First-principles data

NiRuW$_{2}$, (100) surface slab, about 8 Å thick ({110} on the underlying tetragonal axes), with Co for the outermost Ni | PBEsol | density of states within about 0.2 eV of the Fermi level 1.126 states/eV per atom